First-principles data

1. Sn2Ge3C (space group Imm2): GGA-PBEsol E_f 0.4 eV/atom
2. BaCaCdAs2 (space group Cmc21): r2SCAN+rVV10 E_f -1.2 eV/atom
3. Ga2Al6N7P (space group P3m1): r2SCAN meta-GGA E_f -1.2 eV/atom
4. Fe5Co2Rh (space group I4/mmm): HSE06 hybrid DFT (remark: doubtful: it includes the strain energy of another functional's geometry) E_f -0.3 eV/atom
5. Cu3SbTe4 (space group Pmn21): BEEF-vdW (remark: doubtful: it includes the strain energy of another functional's geometry) E_f 0.0 eV/atom
6. Cd4ZrSc3Bi4 (space group I-42m): BEEF-vdW E_f -0.3 eV/atom
7. CuAlSTe (space group Ama2): GGA-PBEsol E_f -0.5 eV/atom
8. Fe3B4 (iron boride) (space group Immm): r2SCAN meta-GGA (remark: doubtful: it includes the strain energy of another functional's geometry) E_f -0.1 eV/atom